DFT results

According to HSE06 hybrid DFT, VNiO4 (C2/c) (remark: the magnetic order is undecided) has a largest atomic magnetic moment of 0.91 Bohr magnetons, a magnetization of 0.00 T and an energy of the lowest non-ferromagnetic order relative to the ferromagnetic state of 0.0 meV per magnetic atom. At the r2SCAN meta-GGA level, Ta2Rh3Ge (P63/mmc) (remark: the magnetic order is undecided) shows a largest atomic magnetic moment of 0.27 Bohr magnetons, a magnetization of 0.00 T, a Fermi-level spin polarization magnitude of 0.00 % and an energy of the lowest non-ferromagnetic order relative to the ferromagnetic state of -1 meV per magnetic atom.